amorphous InGaZnO4 of low density (5.24 g/cm³), In atom (neighbours O at 2.08, 2.09, 2.10 and 2.33 Å; nearest metal Zn at 3.01 Å; 1.84 Å from the defect) with the most spin in its sphere at an O vacancy (charge +1; the missing O was bonded to 2 In and 2 Zn; nearest metals In at 1.8 Å, In at 2.1 Å, Zn at 2.2 Å, Zn at 2.3 Å and Ga at 3.4 Å) by r2SCAN (remark: a learned potential made the glass; this form is never the stable one in HSE06) → net s spin on the atom (in its PAW sphere) 0.106 electrons, net p spin on the atom (in its PAW sphere) 0.098 electrons, net d spin on the atom (in its PAW sphere) 0.003 electrons